Simulation summary

| compound | symmetry | case | method | average distance between the defect Si atom and 3 neighboring O atoms [Å] | N-O bond distance at the defect site [Å] |
|---|---|---|---|---|---|
| monoclinic hafnium oxide | P2_1/c | defect pair of nitrogen at an interstitial site and silicon substituting for hafnium, q = -1, 4-coordinate O site, point group C1 | PBEsol at r2SCAN's lattice | 1.679 | 1.437 |